Calculated properties

RPBE on r²SCAN geometries predicts that Ir_i in amorphous Ta4N (relaxed from the largest voids, mean over sites) (remark: not checked against measurements; a learned potential made the glass) has an incorporation energy with respect to bulk Ir of -1.26 eV. r²SCAN on r²SCAN+rVV10 geometries gives one H2O molecule in Zr2Al2O7 (amorphous) (at one cell's lowest site, centred 2.08 Å from the nearest atom of the undisturbed glass, closest contact H to O 1.44 Å) (remark: not checked against measurements; a learned potential made the glass; for the intact gas, which may also react with the glass) a solution energy E_sol (gas-phase reference, negative = bound) of -0.66 eV. r²SCAN+rVV10 on rescaled r²SCAN geometries predicts that O_{i} in Mo3Al [Pm-3n] (most stable site, O taken from H2O with release of H2) (remark: not checked against measurements) has an E_sol (no ZPE) of 2.36 eV and a ΔE_sol (with r2SCAN ZPE correction) of 2.17 eV. PBEsol on r²SCAN geometries gives Ge_i in amorphous SiO2 (charge 0, mean over cells' lowest sites) (remark: not checked against measurements; a learned potential made the glass) an incorporation energy with respect to bulk Ge of 2.56 eV and an E_sol vs. isolated Ge atom of -1.59 eV. r²SCAN+rVV10 on rescaled r²SCAN geometries predicts that C trapped at a vacancy of Co in CoAl [Pm-3m] (C next to 1 Co and 4 Al, including the vacancy's formation, C taken from diamond, removed Co referred to the pure element) (remark: not checked against measurements; run without spin, though r2SCAN would give the crystal moments) has an E_sol (no ZPE) of 4.44 eV. DD-PBE0 on r²SCAN geometries gives an interstitial Ga atom in sp²-bonded a-BN (charge +3, Fermi level at mid-gap, mean over cells' lowest sites) (remark: not checked against measurements; the glass is a bond-switching model; the glass settled further in some cells; charge or spin leaves the guest in some cells; an electronic state is unsure; this method may prefer other sites) an E_sol vs. isolated Ga atom of 0.95 eV. DFT (r2SCAN) predicts that Si_{W} in W2C [P-31m] (remark: not checked against measurements) has a heat of solution of silicon (references: bulk Si and bulk W) of 1.94 eV. r²SCAN+rVV10 on r²SCAN geometries predicts that an isolated K atom dissolved in a-SiOC (9% C, no H) (charge +1, Fermi level at mid-gap, mean over cells' lowest sites) (remark: not checked against measurements; the glass is a bond-switching model) has an incorporation energy with respect to bulk K of -2.55 eV and an E_sol vs. isolated K atom of -3.47 eV. r²SCAN+rVV10 on r²SCAN geometries predicts that K_i in amorphous CaMgSi2O6 (charge +1, Fermi level at mid-gap, mean over cells' lowest sites) (remark: not checked against measurements; a learned potential made the glass) has an incorporation energy with respect to bulk K of -2.03 eV and an E_sol vs. isolated K atom of -2.95 eV. PBEsol on r²SCAN geometries predicts that interstitial Ru in TiC [Fm-3m] (remark: not checked against measurements) has an E_sol(Ru) vs. bulk Ru of 7.59 eV. r²SCAN on rescaled RPBE geometries predicts that the bound vacancy–boron pair in Co [Fm-3m] (ferromagnetic, B next to 12 Co, including the vacancy's formation, B taken from B2H6 with release of H2) (remark: not checked against measurements; this functional tends to overestimate metals' moments) has an E_sol (no ZPE) of 1.59 eV and an E_sol incl. RPBE ZPE of 1.17 eV. RPBE on r²SCAN geometries predicts that Ge_{Co} in CoSi2 [Fm-3m] (remark: not checked against measurements) has a heat of solution of germanium (references: bulk Ge and bulk Co) of 2.33 eV. HSE06 on r²SCAN geometries gives an extra Cu atom in amorphous HfSiO4 (charge +2, Fermi level at mid-gap, mean over cells' lowest sites) (remark: not checked against measurements; a learned potential made the glass) an E_sol vs. isolated Cu atom of -1.95 eV. DFT (r2SCAN) predicts that an extra Cd atom in organosilicate glass (SiCOH) with CH2 as a quarter of its bridges (charge +1, Fermi level at mid-gap, mean over cells' lowest sites) (remark: not checked against measurements; the glass is a bond-switching model) has an incorporation energy with respect to bulk Cd of 2.35 eV and an E_sol vs. isolated Cd atom of 1.28 eV. DFT (r2SCAN) gives Mo_{Nb} in NbC [Fm-3m] (remark: not checked against measurements) a heat of solution of molybdenum (references: bulk Mo and bulk Nb) of 1.59 eV. DFT (r2SCAN) gives interstitial Mg in organosilicate glass (SiCOH) with a CH3/Si ratio of 2/3 (charge 0, mean over cells' lowest sites) (remark: not checked against measurements; the glass is a bond-switching model) an incorporation energy with respect to bulk Mg of 0.93 eV and an E_sol vs. isolated Mg atom of -0.78 eV. PBEsol on r²SCAN geometries predicts that Cu on C's site in V2AlC [P63/mmc] (remark: not checked against measurements) has an E_sol(Cu), μ_Cu = E_bulk(Cu), μ_C = E(diamond) of 5.91 eV. PBEsol on r²SCAN geometries predicts that Cu_{N} in Mo2N [I41/amd] (remark: not checked against measurements; the host's order may not be its lowest; the perfect host can distort, which makes this less sure) has a defect formation energy of dissolved Cu, chemical potentials set by bulk Cu and N2 of 4.76 eV. PBEsol on r²SCAN geometries predicts that Al_{i} in TiN [Fm-3m] (remark: not checked against measurements) has an E_sol(Al) vs. bulk Al of 8.15 eV. optB86b-vdW on r²SCAN geometries predicts that Co_{Ti} in TiSi2 [Fddd] (rich limits set by the pure elements or spontaneous vacancies, ignoring other compounds) (remark: not checked against measurements) has a defect formation energy of dissolved Co, Ti-rich chemical potentials, bulk Co reference of 1.76 eV and a defect formation energy of dissolved Co, Si-rich chemical potentials, bulk Co reference of 0.11 eV. PBEsol on r²SCAN geometries predicts that interstitial Co in TaN [P-6m2] (remark: not checked against measurements) has an E_sol(Co) vs. bulk Co of 6.30 eV. r²SCAN+rVV10 predicts that one N2 molecule in amorphous SiOC (9 at.% C, no H, modeled as Si42C10O64) (at one cell's lowest site, centred 3.45 Å from the nearest atom of the undisturbed glass, closest contact N to O 3.27 Å) (remark: not checked against measurements; the glass is a bond-switching model; for the intact gas, which may also react with the glass) has a solution energy E_sol (gas-phase reference, negative = bound) of -0.32 eV and a change in zero-point energy on dissolution of 0.02 eV. DFT (r2SCAN) predicts that Cu_{Mo} in Mo [Im-3m] (remark: not checked against measurements) has an E_sol(Cu) vs. bulk Cu of 1.16 eV. PBEsol on r²SCAN geometries gives an isolated Ru atom dissolved in a-SiOC (9% C, no H) (charge 0, mean over cells' lowest sites) (remark: not checked against measurements; the glass is a bond-switching model) an incorporation energy with respect to bulk Ru of 3.40 eV and an E_sol vs. isolated Ru atom of -4.37 eV. DFT (r2SCAN) predicts that Pt_i in amorphous Ti37Al27C36 (relaxed from the largest voids, mean over sites) (remark: not checked against measurements; a learned potential made the glass) has an incorporation energy with respect to bulk Pt of -1.56 eV. HSE06 on r²SCAN geometries predicts that an extra Cu atom in amorphous La2Si2O7 (charge +1, Fermi level at mid-gap, mean over cells' lowest sites) (remark: not checked against measurements; a learned potential made the glass; the glass settled further in some cells) has an E_sol vs. isolated Cu atom of -2.55 eV. optB86b-vdW on r²SCAN geometries gives Mg_{Ta} in TaSi2 [P6222] (remark: not checked against measurements) a heat of solution of magnesium (references: bulk Mg and bulk Ta) of 2.49 eV. optB86b-vdW on r²SCAN geometries predicts that Si_{Cu} in CuAl2 [I4/mcm] (remark: not checked against measurements) has a heat of solution of silicon (references: bulk Si and bulk Cu) of 0.76 eV. HSE06 on r²SCAN geometries gives an added indium atom in amorphous SiO2 with OH/Si = 1/6 (charge +3, Fermi level at mid-gap, mean over cells' lowest sites) (remark: not checked against measurements; the glass is a bond-switching model; the glass settled further in some cells) an E_sol vs. isolated In atom of 2.90 eV. rev-vdW-DF2 on r²SCAN+rVV10 geometries predicts that one HF molecule in a-C:H with a hydrogen content of 36 at.% (simulation cell C96H54) (at one cell's lowest site, centred 2.38 Å from the nearest atom of the undisturbed glass, closest contact H to C 2.12 Å) (remark: not checked against measurements; the glass is a bond-switching model) has a solution energy E_sol (gas-phase reference, negative = bound) of -0.50 eV. r²SCAN on r²SCAN+rVV10 geometries predicts that one H2O molecule in AlN (amorphous) (at one cell's lowest site, centred 2.15 Å from the nearest atom of the undisturbed glass, closest contact H to N 1.44 Å) (remark: not checked against measurements; a learned potential made the glass; for the intact gas, which may also react with the glass) has a solution energy E_sol (gas-phase reference, negative = bound) of 0.56 eV. DD-PBE0 on r²SCAN geometries predicts that La_i in amorphous La2O3 (charge +3, Fermi level at mid-gap, mean over cells' lowest sites) (remark: not checked against measurements; a learned potential made the glass; the glass settled further in some cells) has an E_sol vs. isolated La atom of -9.95 eV.